- CmSF [P4/nmm]: r2SCAN shifted to the HSE06 gap n(0) 2.40, electronic contribution to the dielectric constant 5.78, n(589 nm) 2.53, zero-frequency electronic birefringence Δn(0) 0.183, birefringence Δn at 589 nm 0.237, E<sub>onset</sub> (direct absorption, α = 1/μm) 3.04 eV
- GeRuTe [P2<sub>1</sub>/c]: r2SCAN shifted to the HSE06 gap n(0) 4.32, electronic contribution to the dielectric constant 18.7, n(589 nm) 4.64, zero-frequency electronic birefringence Δn(0) 0.608, birefringence Δn at 589 nm 0.741, E<sub>onset</sub> (direct absorption, α = 1/μm) 1.19 eV